[r2SCAN meta-GGA] Bi10Se3 (space group R-3m), wavelength: 633, thickness: 10: total solar absorptance of a smooth, flat surface = 36 %, T_vis (daylight, 10 nm thick film) = 9 %, hyperbolic window width ΔE = 0.00 eV, absolute reflectance anisotropy between polarizations at 633 nm = 5 points, spectrally averaged (400–700 nm) volume-normalised absorption of a small nanosphere in water = 8.3 μm² per μm³, spectrally averaged (700–1350 nm) volume-normalised absorption of a small nanosphere in water = 2.7 μm² per μm³
[r²SCAN+rVV10] Sc2CoCuSn2 (space group #156): total solar absorptance of a smooth, flat surface = 51 %, T_vis (daylight, 10 nm thick film) = 26 %, plasmonic quality factor −ε1/ε2 at 633 nm = 0.00, power reflection coefficient at 633 nm = 48 %, a* minus b* in the CIE L*a*b* colour space = -2.5
[DFT (PBEsol)] Cu2ZnGeTe4 (space group #121), wavelength: 250, thickness: 10: total solar absorptance of a smooth, flat surface = 64 %, T_vis (daylight, 10 nm thick film) = 39 %, hyperbolic window width ΔE = 0.00 eV, absolute reflectance anisotropy between polarizations at 250 nm = 7 points